First-principles data

According to PBEsol on HSE06 geometries, a pair made of Zn substituting for Al and a vacant N site in aluminum nitride (charge +1, spin 1/2, about Cs symmetry, nucleus: Al with 3 N at 1.84 to 1.85 Å, with the most spin, mean of 2 alike) has a quadrupole coupling eQVzz/h of ²⁷Al of 21.5 MHz and a net spin on the atom (in its Voronoi cell) of 0.206 electrons.
At the HSE06 level, a pair made of C substituting for Al and Zr substituting for Al in sapphire (aluminum oxide) (charge +1, spin 1/2, about C3 symmetry, nucleus: Al with 6 O at 1.77 to 2.21 Å, 3.0 Å from the atom with the most spin, mean of 3 alike) (remark: this charge is never the stable one; the sign means little, as η is near 1) shows a quadrupole coupling eQVzz/h of ²⁷Al of -7.23 MHz and a field-gradient asymmetry η of 0.94.